Relaxed structures from a DFT study of O on Sb's site at the Al core of the 30° Shockley partial in AlSb (F-43m)

They can include metastable forms and reference structures, such as a clean host or a free molecule. Learned potentials proposed many of the starting structures, and made any amorphous part.

The defect in the perfect supercell (Al288OSb287, net moment 1 μB), relaxed in r2SCAN:
576
Lattice="22.7057 -21.4071 0 22.7057 21.4071 0 0 0 17.4789" pbc="T T T"
Sb 22.698 -18.738 0
Al 25.221 -17.847 0.004
Sb 17.66 -15.162 -0.001
Sb 25.221 -15.171 0.008
Al 20.183 -14.269 0.003
Al 27.742 -14.283 0.015
Sb 12.615 -11.592 0
Sb 20.187 -11.592 0.005
Sb 27.731 -11.609 0.02
Al 15.139 -10.7 0.002
Al 22.711 -10.701 0.008
Al 30.25 -10.732 0.039
Sb 30.247 -8.061 0.018
Sb 15.142 -8.024 0.004
Sb 22.726 -8.025 0.007
Al 10.089 -7.135 0.001
Al 17.667 -7.133 0.006
Al 25.254 -7.135 0.004
Sb 10.09 -4.459 0.002
Sb 17.664 -4.457 0.007
Sb 25.238 -4.46 0.007
Al 12.614 -3.568 0.005
Al 20.188 -3.566 0.007
Al 27.762 -3.573 0.001
Sb 5.039 -0.895 0.001
Sb 12.613 -0.892 0.007
Sb 20.185 -0.89 0.006
Sb 27.758 -0.896 0.002
Al 7.563 -0.005 0.005
Al 15.136 0.003 0.007
Al 22.709 0.001 0.004
Sb 7.563 2.671 0.008
Sb 15.134 2.68 0.007
Sb 22.706 2.677 0.001
Al 10.086 3.558 0.012
Al 17.657 3.572 0.003
Al 25.229 3.567 -0.001
Sb 10.083 6.233 0.021
Al 12.602 7.12 0.013
Sb 12.611 9.804 0.048
Al 32.761 -7.227 0.073
Al 36.58 -7.144 2.11
Sb 18.828 13.391 2.102
Al 21.377 14.267 2.144
Al 21.44 -17.841 2.185
Sb 21.441 -15.164 2.189
Sb 29.005 -15.172 2.199
Al 16.399 -14.269 2.184
Al 23.964 -14.274 2.193
Sb 16.401 -11.593 2.187
Sb 23.963 -11.598 2.198
Sb 31.525 -11.611 2.215
Al 11.352 -10.701 2.185
Al 18.925 -10.701 2.191
Al 26.484 -10.708 2.206
Sb 34.068 -8.06 2.221
Sb 11.354 -8.025 2.187
Sb 18.932 -8.024 2.192
Sb 26.494 -8.033 2.202
Al 13.88 -7.134 2.19
Al 21.458 -7.134 2.193
Al 29.016 -7.139 2.221
Sb 6.301 -4.461 2.183
Sb 13.878 -4.458 2.191
Sb 21.451 -4.458 2.193
Sb 29.021 -4.468 2.187
Sb 36.571 -4.466 2.163
Al 8.826 -3.57 2.187
Al 16.402 -3.566 2.192
Al 23.975 -3.569 2.192
Al 31.556 -3.615 2.158
Al 39.091 -3.57 2.166
Sb 1.251 -0.898 2.181
Sb 8.826 -0.894 2.189
Sb 16.399 -0.889 2.192
Sb 23.971 -0.893 2.19
Sb 31.547 -0.926 2.168
Sb 39.097 -0.894 2.173
Al 3.775 -0.006 2.185
Al 11.35 -0.004 2.192
Al 18.923 0.002 2.191
Al 26.495 -0.003 2.187
Al 34.059 -0.004 2.172
Al 41.62 -0.002 2.177
Sb 3.777 2.67 2.189
Sb 11.351 2.672 2.196
Sb 18.92 2.678 2.188
Sb 26.491 2.674 2.185
Sb 34.057 2.674 2.177
Sb 41.623 2.674 2.181
Al 6.3 3.56 2.194
Al 13.873 3.566 2.195
Al 21.443 3.569 2.186
Al 29.015 3.565 2.182
Al 36.58 3.567 2.178
Sb 13.871 6.243 2.2
Sb 21.439 6.246 2.181
Sb 29.012 6.242 2.181
Sb 36.581 6.245 2.182
Al 8.821 7.122 2.207
Al 23.963 7.136 2.181
Al 31.534 7.138 2.181
Al 16.387 7.154 2.174
Sb 16.373 9.834 2.156
Sb 23.959 9.812 2.176
Sb 31.533 9.814 2.182
Al 11.341 10.676 2.231
Al 18.897 10.717 2.166
Al 26.483 10.702 2.178
Sb 26.479 13.378 2.175
Al 29.004 14.271 2.18
Sb 21.424 16.943 2.169
Al 23.951 17.832 2.176
Sb 15.122 13.382 4.313
Sb 22.669 13.383 4.331
Al 17.645 14.27 4.335
Sb 22.702 -18.732 4.37
Al 25.224 -17.842 4.374
Sb 17.66 -15.161 4.37
Sb 25.225 -15.166 4.378
Al 20.183 -14.269 4.374
Al 27.747 -14.276 4.384
Sb 12.616 -11.592 4.369
Sb 20.184 -11.593 4.378
Sb 27.748 -11.6 4.389
Al 15.14 -10.7 4.373
Al 22.707 -10.703 4.384
Al 30.269 -10.711 4.399
Sb 15.147 -8.024 4.376
Sb 22.715 -8.026 4.384
Sb 30.273 -8.036 4.403
Al 10.087 -7.135 4.37
Al 17.674 -7.133 4.381
Al 25.238 -7.136 4.391
Al 32.788 -7.139 4.398
Sb 10.089 -4.459 4.372
Sb 17.665 -4.456 4.379
Sb 25.238 -4.461 4.378
Sb 32.803 -4.467 4.364
Sb 40.356 -4.46 4.35
Al 5.036 -3.571 4.367
Al 12.613 -3.568 4.375
Al 20.19 -3.567 4.38
Al 27.763 -3.572 4.378
Al 35.323 -3.569 4.353
Sb 5.039 -0.895 4.37
Sb 12.613 -0.892 4.378
Sb 20.186 -0.89 4.377
Sb 27.758 -0.897 4.371
Sb 35.319 -0.892 4.358
Sb 42.883 -0.892 4.362
Al 7.563 -0.005 4.374
Al 15.136 0.001 4.378
Al 22.71 -0.001 4.376
Al 30.285 -0.019 4.357
Al 37.841 0.001 4.36
Sb 7.564 2.671 4.378
Sb 15.135 2.677 4.38
Sb 22.705 2.676 4.372
Sb 30.279 2.662 4.361
Sb 37.841 2.678 4.364
Al 10.087 3.561 4.382
Al 17.656 3.576 4.369
Al 25.229 3.565 4.37
Al 32.798 3.568 4.362
Al 40.364 3.57 4.367
Sb 10.088 6.237 4.388
Sb 25.225 6.242 4.367
Sb 32.797 6.245 4.365
Sb 17.65 6.254 4.36
Al 12.611 7.128 4.389
Al 20.174 7.143 4.362
Al 27.749 7.134 4.366
Al 35.32 7.138 4.367
Sb 12.615 9.801 4.404
Sb 20.167 9.82 4.351
Sb 27.745 9.811 4.364
Al 15.133 10.708 4.359
Al 22.691 10.707 4.356
Al 30.268 10.705 4.366
Sb 30.267 13.381 4.366
Al 25.201 14.269 4.35
Sb 25.217 16.945 4.361
Al 20.173 17.839 4.357
Al 22.7 21.406 4.366
Al 36.582 -7.13 6.507
Sb 36.582 -4.455 6.538
Al 39.104 -3.565 6.538
Sb 39.103 -0.888 6.544
Al 34.062 0.002 6.544
Al 41.625 0.003 6.548
Sb 34.06 2.679 6.547
Al 29.018 3.558 6.549
Al 36.582 3.573 6.549
Sb 29.013 6.237 6.549
Sb 21.435 6.25 6.549
Al 23.96 7.139 6.549
Al 31.533 7.139 6.548
Sb 16.394 9.813 6.543
Sb 23.954 9.816 6.544
Sb 31.532 9.815 6.55
Al 18.916 10.707 6.543
Al 26.479 10.704 6.547
Sb 18.918 13.382 6.519
Sb 26.469 13.38 6.54
Al 21.438 14.272 6.533
Al 28.997 14.27 6.548
Sb 21.438 16.948 6.542
Al 23.96 17.839 6.547
Al 21.444 -17.837 6.555
Sb 21.445 -15.16 6.559
Sb 29.012 -15.165 6.567
Al 16.401 -14.267 6.555
Al 23.968 -14.269 6.564
Sb 16.403 -11.59 6.558
Sb 23.971 -11.593 6.568
Sb 31.537 -11.598 6.579
Al 11.351 -10.701 6.553
Al 18.927 -10.699 6.564
Al 26.494 -10.704 6.576
Sb 11.352 -8.025 6.555
Sb 18.941 -8.022 6.568
Sb 26.502 -8.028 6.578
Sb 34.064 -8.028 6.577
Al 13.878 -7.134 6.558
Al 21.471 -7.134 6.579
Al 29.023 -7.136 6.595
Sb 6.3 -4.461 6.552
Sb 13.877 -4.457 6.56
Sb 21.456 -4.458 6.566
Sb 29.022 -4.462 6.565
Al 8.824 -3.57 6.556
Al 16.401 -3.563 6.563
Al 23.981 -3.571 6.568
Al 31.543 -3.57 6.553
Sb 1.258 -0.892 6.551
Sb 8.826 -0.893 6.559
Sb 16.398 -0.886 6.565
Sb 23.975 -0.895 6.561
Sb 31.541 -0.894 6.551
Al 3.78 -0.001 6.555
Al 11.349 -0.001 6.562
Al 18.922 0.006 6.56
Al 26.5 -0.007 6.561
Sb 3.782 2.675 6.559
Sb 11.35 2.674 6.567
Sb 18.917 2.683 6.557
Sb 26.493 2.67 6.555
Sb 41.627 2.679 6.551
Al 6.304 3.566 6.563
Al 13.873 3.567 6.567
Al 21.441 3.573 6.555
Sb 13.874 6.242 6.572
Sb 36.583 6.249 6.552
Al 8.828 7.133 6.572
Al 16.395 7.139 6.552
Al 11.352 10.704 6.583
Sb 22.706 -18.728 8.74
Al 25.229 -17.836 8.744
Sb 17.665 -15.156 8.74
Sb 25.232 -15.16 8.748
Al 20.188 -14.264 8.745
Sb 12.615 -11.59 8.738
Sb 20.193 -11.588 8.748
Al 15.139 -10.699 8.742
Sb 15.142 -8.023 8.744
Al 10.085 -7.135 8.738
Al 17.668 -7.132 8.748
Sb 10.088 -4.459 8.741
Sb 17.665 -4.455 8.747
Sb 32.809 -4.456 8.736
Sb 40.365 -4.454 8.723
Al 5.039 -3.568 8.738
Al 12.613 -3.567 8.745
Al 20.189 -3.564 8.748
Al 35.331 -3.562 8.73
Sb 5.042 -0.892 8.741
Sb 12.613 -0.89 8.748
Sb 20.185 -0.887 8.745
Sb 27.762 -0.901 8.748
Sb 35.324 -0.885 8.728
Sb 42.889 -0.887 8.732
Al -0.001 0.003 8.736
Al 7.565 0 8.744
Al 22.71 0.002 8.744
Al 30.284 -0.008 8.744
Al 37.845 0.008 8.729
Sb 7.566 2.676 8.748
Sb 22.705 2.679 8.739
Sb 30.278 2.67 8.737
Sb 37.845 2.684 8.733
Al 17.656 3.574 8.744
Al 25.23 3.568 8.738
Al 32.796 3.576 8.729
Al 40.368 3.575 8.737
Sb 17.652 6.25 8.742
Sb 25.225 6.245 8.734
Sb 32.796 6.251 8.733
Al 20.176 7.141 8.738
Al 27.749 7.133 8.733
Al 35.32 7.141 8.736
Sb 20.17 9.817 8.734
Sb 27.745 9.811 8.732
Al 15.138 10.71 8.728
Al 22.695 10.706 8.732
Al 30.268 10.705 8.735
Sb 15.156 13.383 8.675
Sb 22.689 13.382 8.727
Sb 30.264 13.381 8.734
Al 17.669 14.278 8.707
Al 25.215 14.271 8.732
Sb 25.221 16.947 8.733
Al 20.18 17.843 8.728
Al 27.754 -14.267 8.752
Sb 27.761 -11.591 8.759
Al 22.718 -10.697 8.755
Al 30.284 -10.7 8.765
Sb 22.75 -8.021 8.767
Sb 30.298 -8.026 8.778
Al 25.289 -7.137 8.791
Al 32.814 -7.129 8.774
Sb 25.247 -4.462 8.756
Al 27.772 -3.58 8.761
Al 15.134 0.008 8.751
Sb 15.131 2.687 8.758
Al 10.089 3.57 8.751
Sb 10.091 6.246 8.756
Al 12.612 7.142 8.756
Sb 12.617 9.815 8.766
Al 21.448 -17.832 10.925
Sb 21.453 -15.155 10.929
Sb 29.016 -15.159 10.936
Al 16.401 -14.264 10.924
Al 23.977 -14.261 10.934
Sb 16.403 -11.589 10.927
Sb 23.987 -11.584 10.938
Al 11.351 -10.701 10.923
Al 18.927 -10.698 10.931
Al 26.512 -10.689 10.948
Al 34.062 -10.675 10.944
Sb 11.351 -8.025 10.924
Sb 18.934 -8.022 10.932
Al 13.876 -7.133 10.928
Al 21.46 -7.132 10.937
Al 36.612 -7.142 10.856
Sb 6.302 -4.459 10.923
Sb 13.876 -4.457 10.929
Sb 21.453 -4.456 10.933
Sb 29.044 -4.471 10.947
Sb 36.582 -4.456 10.914
Al 8.826 -3.567 10.926
Al 16.4 -3.565 10.931
Al 23.978 -3.567 10.936
Al 31.563 -3.583 10.936
Al 39.099 -3.561 10.906
Sb 1.258 -0.891 10.922
Sb 8.828 -0.891 10.929
Sb 16.399 -0.888 10.932
Sb 23.972 -0.89 10.93
Sb 31.55 -0.902 10.928
Sb 39.107 -0.884 10.912
Al 3.781 0.002 10.926
Al 11.351 0.002 10.932
Al 18.922 0.004 10.93
Al 26.497 -0.001 10.928
Al 34.06 0.02 10.906
Al 41.629 0.007 10.916
Sb 3.784 2.679 10.929
Sb 11.35 2.68 10.936
Sb 18.919 2.68 10.928
Sb 26.492 2.675 10.923
Sb 34.058 2.693 10.913
Sb 41.631 2.684 10.921
Al 6.306 3.571 10.933
Al 13.867 3.588 10.944
Al 21.444 3.571 10.925
Al 29.016 3.565 10.922
Al 36.584 3.577 10.917
Sb 21.439 6.247 10.921
Sb 29.012 6.242 10.919
Sb 36.583 6.252 10.921
Al 8.83 7.146 10.939
Al 16.39 7.146 10.927
Al 23.963 7.137 10.92
Al 31.534 7.139 10.919
Sb 16.381 9.82 10.924
Sb 23.959 9.813 10.917
Sb 31.532 9.815 10.92
Al 18.906 10.711 10.919
Al 26.484 10.703 10.918
Sb 18.896 13.386 10.912
Sb 26.479 13.379 10.918
Al 21.424 14.272 10.915
Al 29.004 14.271 10.921
Sb 21.437 16.949 10.914
Al 23.961 17.84 10.919
Sb 31.546 -11.586 10.95
Sb 26.599 -8.015 10.978
Sb 34.095 -8.009 10.95
Al 29.169 -7.146 11.044
Sb 13.861 6.272 10.956
Al 22.702 -21.403 13.107
Sb 22.708 -18.725 13.11
Al 25.231 -17.83 13.113
Sb 17.665 -15.153 13.109
Sb 25.241 -15.151 13.117
Al 20.188 -14.264 13.113
Al 27.766 -14.253 13.121
Sb 12.615 -11.591 13.108
Sb 20.191 -11.588 13.115
Sb 27.786 -11.572 13.128
Al 15.139 -10.699 13.111
Al 22.715 -10.697 13.118
Al 30.307 -10.648 13.133
Sb 15.141 -8.024 13.113
Sb 22.73 -8.022 13.119
Al 10.088 -7.135 13.109
Al 17.667 -7.132 13.116
Al 25.259 -7.137 13.122
Sb 10.089 -4.459 13.111
Sb 17.664 -4.456 13.116
Sb 25.243 -4.46 13.119
Sb 32.843 -4.465 13.114
Sb 40.358 -4.454 13.091
Al 5.039 -3.568 13.108
Al 12.613 -3.567 13.114
Al 20.188 -3.565 13.116
Al 27.769 -3.57 13.119
Al 35.327 -3.502 13.091
Sb 5.042 -0.892 13.111
Sb 12.613 -0.891 13.116
Sb 20.185 -0.889 13.115
Sb 27.76 -0.894 13.113
Sb 42.885 -0.888 13.102
Sb 35.33 -0.841 13.087
Al 7.566 0.001 13.114
Al 15.136 0.004 13.117
Al 22.709 0.002 13.114
Al 30.285 -0.007 13.109
Al 37.854 0.021 13.096
Sb 7.568 2.678 13.117
Sb 15.134 2.681 13.119
Sb 22.706 2.678 13.11
Sb 30.278 2.671 13.107
Sb 37.85 2.694 13.102
Al 10.091 3.572 13.121
Al 17.658 3.574 13.113
Al 25.23 3.568 13.108
Al 32.798 3.573 13.103
Al 40.371 3.579 13.106
Sb 25.226 6.244 13.105
Sb 32.796 6.249 13.105
Sb 10.089 6.252 13.125
Sb 17.653 6.25 13.111
Al 20.177 7.14 13.106
Al 27.75 7.135 13.105
Al 35.32 7.14 13.106
Al 12.595 7.185 13.147
Sb 20.171 9.815 13.102
Sb 27.747 9.811 13.104
Al 15.124 10.734 13.107
Al 22.695 10.705 13.102
Al 30.27 10.705 13.106
Sb 15.096 13.399 13.078
Sb 22.685 13.381 13.101
Sb 30.269 13.381 13.106
Al 17.622 14.28 13.097
Al 25.213 14.27 13.103
Sb 25.221 16.947 13.104
Al 20.175 17.842 13.098
Sb 30.58 -7.985 13.227
Sb 12.58 9.889 13.175
Al 33.273 -7.112 13.352
O 34.478 -7.425 14.565
Al 36.134 -7.113 14.995
Al 21.441 -17.84 15.294
Sb 21.446 -15.162 15.297
Sb 29.008 -15.165 15.308
Al 16.4 -14.266 15.294
Al 23.969 -14.269 15.3
Sb 16.402 -11.59 15.296
Sb 23.975 -11.592 15.303
Sb 31.502 -11.603 15.326
Al 11.352 -10.701 15.293
Al 18.926 -10.699 15.299
Al 26.499 -10.699 15.304
Sb 11.353 -8.025 15.294
Sb 18.933 -8.023 15.3
Sb 26.533 -8.025 15.3
Al 13.877 -7.134 15.298
Al 21.459 -7.133 15.302
Al 29.07 -7.145 15.274
Sb 6.302 -4.46 15.293
Sb 13.877 -4.458 15.299
Sb 21.452 -4.457 15.301
Sb 29.031 -4.467 15.301
Sb 36.552 -4.465 15.251
Al 8.826 -3.569 15.296
Al 16.4 -3.565 15.301
Al 23.976 -3.567 15.3
Al 31.556 -3.58 15.275
Al 39.077 -3.583 15.27
Sb 1.254 -0.894 15.291
Sb 8.827 -0.892 15.299
Sb 16.399 -0.888 15.301
Sb 23.971 -0.891 15.298
Sb 31.546 -0.901 15.295
Sb 39.091 -0.901 15.28
Al 3.778 -0.002 15.295
Al 11.351 -0.001 15.301
Al 18.922 0.003 15.3
Al 26.495 -0.001 15.296
Al 34.062 0.009 15.283
Al 41.615 -0.005 15.286
Sb 3.78 2.674 15.298
Sb 11.35 2.676 15.304
Sb 18.92 2.679 15.297
Sb 26.492 2.675 15.294
Sb 34.059 2.684 15.289
Sb 41.624 2.673 15.29
Al 6.303 3.564 15.302
Al 13.871 3.573 15.302
Al 21.444 3.57 15.295
Al 29.016 3.565 15.291
Al 36.582 3.574 15.289
Sb 21.44 6.246 15.291
Sb 29.013 6.242 15.29
Sb 36.582 6.25 15.292
Sb 13.87 6.253 15.305
Al 8.829 7.12 15.315
Al 16.392 7.148 15.295
Al 23.964 7.136 15.29
Al 31.534 7.138 15.29
Sb 16.378 9.823 15.289
Sb 23.959 9.812 15.287
Sb 31.534 9.814 15.291
Al 18.903 10.708 15.283
Al 26.483 10.703 15.288
Sb 18.882 13.383 15.276
Sb 26.479 13.379 15.288
Al 21.413 14.271 15.285
Al 29.004 14.271 15.291
Sb 21.431 16.946 15.283
Al 23.956 17.837 15.288
Al 34.001 -10.719 15.402
Sb 14.889 13.421 17.258
Sb 32.824 -4.542 17.434
Al 35.327 -3.579 17.447
Al 17.485 14.26 17.389
Sb 40.333 -4.472 17.454
Al 5.037 -3.571 17.477
Sb 35.312 -0.9 17.466
Sb 42.874 -0.902 17.47
Al 30.281 -0.006 17.475
Al 37.836 -0.005 17.466
Al 45.398 -0.008 17.475
Sb 30.277 2.671 17.477
Sb 37.84 2.673 17.472
Al 32.797 3.572 17.474
Al 40.362 3.567 17.475
Sb 17.654 6.249 17.477
Sb 25.226 6.243 17.475
Sb 32.796 6.248 17.475
Al 20.177 7.14 17.475
Al 27.75 7.134 17.475
Al 35.32 7.14 17.477
Sb 20.169 9.816 17.468
Sb 27.748 9.811 17.473
Al 22.693 10.703 17.469
Al 30.271 10.705 17.476
Al 15.109 10.758 17.454
Sb 22.684 13.379 17.464
Sb 30.27 13.381 17.476
Al 25.211 14.269 17.471
Sb 25.219 16.945 17.472
Al 20.156 17.826 17.464
